Simulation summary

When one H atom captured by the N monovacancy in VN [P$\bar{6}$m2] (hydrogen with 6 V and 8 N in its coordination shell) is calculated with RPBE on rescaled r2SCAN geometries (remark: not checked against measurements), the vacancy trapping energy of interstitial hydrogen neglecting zero-point energy (positive when trapping is favorable) is 0.89 eV and the energy released when the vacancy captures an interstitial H atom (positive if exothermic, with r²SCAN zero-point correction) is 1.02 eV. When one H atom captured by the Hf monovacancy in HfN [Fm$\bar{3}$m] (nearest neighbors of H: 1 N) is calculated with RPBE on rescaled r2SCAN geometries (remark: not checked against measurements), the vacancy trapping energy of interstitial hydrogen neglecting zero-point energy (positive when trapping is favorable) is 0.33 eV and the energy released when the vacancy captures an interstitial H atom (positive if exothermic, with r²SCAN zero-point correction) is 0.32 eV.